[HISS] Cl interstitial in amorphous InGaZnO4, at a site where it rests at charge -1 as a chloride ion, with Cl bonded to Zn at 2.39 Å, Ga at 2.57 Å, In at 2.57 Å, Fermi level at the conduction band minimum, against ½Cl2 (remark: a learned potential made the glass; not checked against measurements; one site in one model): formation energy (charge -1) = -0.29 eV
[r2SCAN] wurtzite AlN with Ga on 12.5% of the cation sites and Y on 12.5% of the cation sites, stress-free, one quasi-random Al36Ga6Y6N48 cell, uniform polarization reversal through the layered hexagonal structure (remark: the same calculation in r2SCAN+rVV10 missed its lab check; real films switch at far lower fields): intrinsic coercive field from the path's steepest slope (forward) = 30.1 MV/cm, intrinsic coercive field from the path's steepest slope (backward) = 30.2 MV/cm
[r2SCAN-D4//ωB97X-D3(BJ)] loss of the neutral Me-amd ligand on electron-impact ionization of Mn(OH)(Me-amd) vapor, giving Mn(OH)⁺ and 2 e⁻, Me-amd: N,N'-dimethylacetamidinato (remark: not checked against measurements): thermochemical threshold energy at 0 K = 11.15 eV
[r2SCAN+rVV10] γ-InSe (R3m) with 2 % of the In atoms substituted by Sn, i.e. 3.4×10²⁰ Sn per cm³, bulk layered crystal, periodic array of neutral dopants, site beside 3 Se and 1 In (in its layer's upper half, along z), at the undoped r2SCAN+rVV10 lattice, site symmetry m (remark: not checked against measurements; another form is close in energy, and other methods may prefer it): mean nearest-neighbor distance of Sn = 2.764 Å, shortest nearest-neighbor distance of Sn = 2.676 Å, longest nearest-neighbor distance of Sn = 2.960 Å, displacement of Sn from the lattice site = 0.24 Å, magnetic moment per dopant = 0.99 μB, mean nearest-neighbor distance of the replaced atom in the undoped host = 2.680 Å
[PBEsol on r2SCAN+rVV10 geometries] a shorted capacitor of polar (Pca21) HfO2 (001) between Cr(110) electrodes, 8 cation planes thick, bcc Cr strained to fit the film, abrupt single-domain model, polarization counted from cubic fluorite (remark: the same calculation in r2SCAN+rVV10 missed its lab check; the electrode is strained by up to 5.4%; sensitive to spin; includes any change in the interface's bonding): change in the electron barrier on polarization switching (pointing away from the electrode minus toward it) = -0.16 eV
[r2SCAN+rVV10//rev-vdW-DF2] H2O on Ru(0001) precovered with C(CH2)3 (trimethylenemethane) at 2.9 per nm², 1.02 nm² cell, tmm: trimethylenemethane (remark: the same calculation in rev-vdW-DF2 missed its lab check on clean surfaces): adsorption energy (negative if bound) = -0.21 eV
[HSE06] baddeleyite (zirconium(IV) oxide), Nb on the Zr site neighboring N on the O site, charge -1, spin 1/2, on the O site with 4 Zr at a mean 2.21 Å, about C1 symmetry, nucleus: O with 1 Nb at 2.03 Å and 2 Zr at 2.08 to 2.14 Å, 2.03 Å from the atom with the most spin: principal ¹⁷O hyperfine value (smallest in size) = -2.82 MHz, principal ¹⁷O hyperfine value (middle in size) = 5.94 MHz, principal ¹⁷O hyperfine value (largest in size) = 8.12 MHz, core-polarization part of the isotropic ¹⁷O hyperfine coupling = 0.59 MHz
[ωB97X-D3(BJ)] gaseous CuCl(NCMe)⁻, doublet, rearranged, anion of: (acetonitrile)chlorocopper: Hirshfeld charge on the Cu atom = 0.18 e, Hirshfeld charge on the Cl atom = -0.56 e, Hirshfeld spin population on the Cu atom = 0.11, Hirshfeld spin population on the Cl atom = 0.01
[r2SCAN on r2SCAN+rVV10 geometries] α-cristobalite SiO2 (101) with silanol number αOH = 4.9 nm⁻² (single silanols), surface O atom (bonded to Si, and to Ti of the adsorbate; 0.3 Å below the adsorbate-free surface's top heavy atom) beside the adsorbed product of the step O-Ti(C5H5)(NMe2)2* + O3 → O-Ti(NMe2)2(C5H5O3)* (earlier: TiCp(NMe2)3 binds at O-H and loses NMe2 as HNMe2), coverage 0.61 per nm² (remark: the product may have lower forms): Bader charge of O (ground state) = -1.43 e, Bader charge of O (with the core hole, counting its charge) = -0.84 e
[PBEsol on r2SCAN+rVV10 geometries] orthorhombic (Pca2_1) HfO2(001) ferroelectric capacitor with Ti-terminated TiN(111) electrodes at zero bias, 8 cation planes thick, rock-salt TiN strained to fit the film, abrupt single-domain model, polarization counted from cubic fluorite, with 1/2 O removed for each outermost cation at its top interface, at the top electrode (remark: the same calculation in r2SCAN+rVV10 missed its lab check; electrons in the film probably pin an interface's barrier; includes any change in the interface's bonding): change in the electron barrier on polarization switching (pointing away from the electrode minus toward it) = 0.68 eV
[DD-RSH-CAM] Ge4Se3S (P-1), P on Se's site, an ordered alloy, on the 2i site with 3 Ge neighbours at a mean 2.56 Å (remark: a charge may not be stable; this method missed its lab check): transition level above valence band (+1/-1) = 0.06 eV, transition level below conduction band (+1/-1) = 1.35 eV
[r2SCAN] oxygen interstitial close to the amorphous HfO2/amorphous Al2O3 interface, 0.1 Å into the amorphous Al2O3 from interface 2, bonded to 1 Al + 2 Hf + 1 O at charge 0, bonded to 1 Al + 2 Hf at charge -2 (remark: one site in one model; not converged with the cell's size; the same calculation in HSE06 missed its lab check): effective correlation energy U (charge -1) = -0.15 eV
[binary-encounter-Bethe (BEB) theory on G0W0 levels//ωB97X-D3(BJ)] gaseous Cu(allyl)2, name: bis(allyl)copper (remark: not checked against measurements): peak total electron-impact ionization cross section = 20.2 Å², electron energy at the peak of the ionization cross section = 79 eV
[rev-vdW-DF2] Al-terminated NiAl(100) with an adlayer of AlCl, 1.0 nm² cell (remark: not checked against measurements; at best metastable in rev-vdW-DF2; a forced packing, past saturation): mean adsorption energy per adsorbate (negative if bound) (12.1 per nm²) = -1.52 eV
[rev-vdW-DF2] uncoated AlN(10-10) substrate, ordered monolayer of the carboxylic acid C8H8O2 (R-COOH → RCOO* + H*, R = benzyl, H* on a surface anion), 2.59 molecules per nm², 2 per cell (remark: not checked against measurements): reaction energy per molecule (from the uncoated surface and the gas, negative if favourable) = -4.99 eV, reaction energy per area (from the uncoated surface and the gas, negative if favourable) = -12.9 eV/nm²
[r2SCAN] germanium interstitial in amorphous AlN, charge +4, mean over cells' lowest sites (remark: this method missed its lab check; a learned potential made the glass): distance from Ge to its nearest atom = 1.82 Å
[r2SCAN] a-InGaO (In:Ga = 2:1), O atom (bonded to 1 In and 2 Ga; 2.79 Å from the defect) at an O vacancy with one H 2.8 Å away (charge -1; as H on metal; the missing O was bonded to 2 In and 2 Ga; the metals nearest to the vacant site are In at 1.8 Å, Ga at 1.9 Å, In at 2.2 Å, Ga at 2.5 Å and Ga at 3.6 Å) (remark: not checked against measurements; a learned potential made the glass; metals trap two of the electrons, and in HSE06 such forms are almost never as stable as charge +1; includes a lasting rearrangement of the glass; without the cell's charged background, about 0.2 eV higher per unit of positive charge; with the core hole its sign may differ): initial-state O 1s binding-energy shift (relative to its element's mean in the defect-free film) = -0.12 eV, initial-state O 1s binding-energy shift (relative to the same atom without the defect) = -0.24 eV
[r2SCAN+rVV10] CHF3 on aminated monoclinic HfO2(001) bearing 3.8 nm⁻² bridging NH2 and 3.8 nm⁻² bridging OH, coverage 0.95 per nm², intact (remark: not checked against measurements; the surface is metastable, as it has a lower form): adsorption energy (negative if bound) = -0.45 eV
[PBEsol on HSE06 geometries] α-aluminum(III) oxide, interstitial Ir atom, charge 0, spin 1/2, about C1 symmetry, nucleus: Ir with 5 O at 2.01 to 2.48 Å and 1 Al at 2.18 Å, part of the defect and with the most spin (remark: transition-metal guests' couplings missed their lab check; this charge is never the stable one; the orbital term is left out, and may be large; the isotropic part lacks core polarization): axial ¹⁹³Ir hyperfine coupling b (A∥ = a + 2b) = -24.7 MHz
[r2SCAN] am-Ga2O3, O atom (bonded to 3 Ga; 2.98 Å from the defect) at an O vacancy (charge 0; the missing O was bonded to 3 Ga; nearest metals Ga at 1.4 Å, Ga at 1.7 Å, Ga at 2.3 Å, Ga at 3.0 Å and Ga at 3.6 Å) (remark: such values missed their lab check; a learned potential made the glass): quadrupole coupling C_Q of ¹⁷O = 4.39 MHz, field-gradient asymmetry η = 0.10
[optB88-vdW//rev-vdW-DF2] cyclo[CCH(O)CH2CH2CCHCH2CH2]* → cyclo[CCH(O)CH2CH2CCHCHCH2]* + H* on Rh(100) (remark: the same calculation in rev-vdW-DF2 missed its lab check; the path may rise further; only an estimate, as no saddle converged): activation barrier from the adsorbed reactant = 0.31 eV
[HSE06 on r2SCAN geometries] ordered In0.5Ga0.5As, struck In lattice atom, CuAu-ordered zinc blende structure, bonded to 4 As, 144-atom cell at 0 K, kicked about 3° off [001], 50° from pointing at a bonded neighbour, on a line that passes 2.0 Å from the As atom 1.7 Å ahead, one trajectory after a recoil of 18.8 eV (remark: not checked against measurements): potential energy over the perfect crystal's (at the trajectory's highest frame) = 14.29 eV
[r2SCAN ΔSCF] a-GaZnO (Ga:Zn = 2:1), Zn atom (neighbours O at 1.87, 1.94, 2.00 and 2.04 Å; nearest metal Ga at 3.04 Å), defect-free, quenched sample 6 (remark: not checked against measurements; a learned potential made the glass): core-level Zn 2p binding-energy shift (relative to its element's mean in the defect-free film) = -0.22 eV
[optB88-vdW on rev-vdW-DF2 geometries] bare Ni(111), ordered monolayer of the phosphonic acid C12H27O3P (R-PO(OH)2 → RPO3H* + ½ H2, R = dodecyl), 4.81 molecules per nm², 1 per cell (remark: not checked against measurements; noisy by about 0.05 eV): work function of the uncoated surface = 5.39 eV
[r2SCAN+rVV10//rev-vdW-DF2] atomic H adsorbed on Ni/Si-terminated NiSi(111) precovered with 1.9 dmap per nm², 1.54 nm² cell, dmap: 1-dimethylamino-2-propoxide (remark: the same calculation in rev-vdW-DF2 missed its lab check on clean surfaces; the layer rearranges into a lower form than its reference; the clean surface's cell may differ in width): change in adsorption energy from the clean surface (positive if weaker) = -0.02 eV
[PBEsol on r2SCAN geometries] HfC (Fm-3m), Os on Hf's site (remark: not checked against measurements): solution energy (against bulk Os and bulk Hf) = 4.25 eV
[r2SCAN] gallium monoarsenide (GaAs) (F-43m, cubic), Ti_Ga at the Ga core of the Lomer edge dislocation, Burgers vector 1/2⟨110⟩, line along ⟨110⟩, glide plane (001), core structure: 5/7 ring, one defect per 16.0 Å of line (remark: not checked against measurements; the crystal between the cell's cores is strongly sheared): transition level above the bulk valence band (+1/0, in the bulk) = 0.37 eV
[HSE06 on r2SCAN geometries] amorphous mixed oxide of indium, gallium and zinc in the atomic proportions 1:3:6, O atom (bonded to 2 Ga and 2 Zn; 3.26 Å from the defect) at interstitial H (charge +1; as a hydroxyl; nearest metals Zn at 2.3 Å, Ga at 2.5 Å, Ga at 2.6 Å, Zn at 2.7 Å and Ga at 3.1 Å) (remark: such values missed their lab check; a learned potential made the glass): quadrupole coupling C_Q of ¹⁷O = -4.25 MHz
[r2SCAN] amorphous mixed oxide of indium, gallium and zinc in the atomic proportions 2:1:1, In atom (bonded to 6 O; 3.29 Å from the defect) at an O vacancy (charge +2; the missing O was bonded to 3 In and 1 Ga; nearest metals In at 2.2 Å, In at 2.3 Å, Ga at 2.4 Å, In at 2.5 Å and In at 3.3 Å) (remark: not checked against measurements; a learned potential made the glass; without the cell's charged background, about 0.2 eV higher per unit of positive charge; with the core hole its sign may differ): initial-state In 1s binding-energy shift (relative to its element's mean in the defect-free film) = 0.72 eV, initial-state In 1s binding-energy shift (relative to the same atom without the defect) = 0.33 eV
[r2SCAN] amorphous mixed oxide of indium, gallium and zinc in the atomic proportions 3:2:1, Ga atom (bonded to 5 O; to 4 O without the defect; 3.20 Å from the defect) at an O vacancy (charge +2; the missing O was bonded to 2 In, 1 Ga and 1 Zn; nearest metals In at 2.5 Å, Zn at 2.5 Å, In at 2.6 Å, Ga at 3.1 Å and Ga at 3.1 Å) (remark: not checked against measurements; a learned potential made the glass; without the cell's charged background, about 0.2 eV higher per unit of positive charge; with the core hole its sign may differ): initial-state Ga 1s binding-energy shift (relative to its element's mean in the defect-free film) = 0.04 eV, initial-state Ga 1s binding-energy shift (relative to the same atom without the defect) = 0.27 eV
[PBEsol ΔSCF on r2SCAN geometries] 4H-carborundum, F on the C site neighboring Al on the Si site, 4H polytype, charge 0, on the C site with 4 Si at 1.89 Å and the Si site with 4 C at 1.89 to 1.90 Å, atom: C with 3 Si at 1.85 to 1.86 Å and 1 Al at 1.93 Å, 1.9 Å from the defect (remark: such values missed their lab check): core-level C 1s binding-energy shift (relative to the same site in the perfect crystal) = -0.58 eV, core-level C 1s binding-energy shift (relative to the mean over C's sites in the perfect crystal) = -0.56 eV
[r2SCAN-D4/SMD//B3LYP-D4] aqueous oxidation of the Si-Si bond of SiF3-SiH2BH3⁻ (a cluster model of boron-doped silicon) by peracetic acid, 3 further explicit waters, etchant at 1 mol/L, multistep oxidation (remark: this method missed its lab check; in ωB97M-V/SMD it lies below a neighboring minimum, so is no barrier from that side): Gibbs energy of the first transition state relative to the separated reactants (Si-O forms and H transfer, 25 °C) = 34.8 kJ/mol